- rhombohedral AlBiS2(11-20) slab (R-3m, No. 166), t_film = 7.0 Å: HISS calculated band gap 0.6 eV
- tetragonal U2W(100) slab (I4/mmm, No. 139), t_film = 6.8 Å: PBEsol+D3(BJ) surface energy 3.6 J/m2